crystal & space group & case & functional & band gap increase from HSE06 to G0W0 [eV] \\
\hline
Be$_{4}$Sn$_{5}$As$_{4}$ & F$\bar{4}$3m & start: HSE06 & derived from G0W0@HSE06 & 1.17 \\
Pt$_{12}$(BF$_{4}$)(PO$_{4}$)(SO$_{4}$)$_{10}$ & P2 & start: HSE06 & derived from G0W0@HSE06 & 1.68 \\
CdTe$_{2}$ & Pa$\bar{3}$ & - & derived from G0W0@HSE06 & 0.17 \\
Ag$_{2}$HgZnCl$_{4}$ & I$\bar{4}$2m & - & derived from G0W0@HSE06 & 1.46 \\
NaF$_{3}$ & R$\bar{3}$m & - & derived from G0W0@HSE06 & 3.39 \\
Zr3NS4O17F5 & P1 & start: HSE06 & derived from G0W0@HSE06 & 2.50 \\
As$_{16}$O$_{41}$ & C2 & start: HSE06 & derived from G0W0@HSE06 & 1.48 \\
Li$_{4}$PbO$_{4}$ & Cmcm & - & derived from G0W0@HSE06 & 1.28 \\
Al(N$_{3}$)$_{3}$ & R$\bar{3}$ & - & derived from G0W0@HSE06 & 2.76 \\
wurtzite ZnTe & P63mc & - & derived from G0W0@HSE06 & 0.46 \\
In$_{3}$As$_{4}$F$_{9}$ & R$\bar{3}$m & start: HSE06 & derived from G0W0@HSE06 & 1.60 \\
BaPtI$_{4}$ & I4/mcm & start: HSE06 & derived from G0W0@HSE06 & 0.90 \\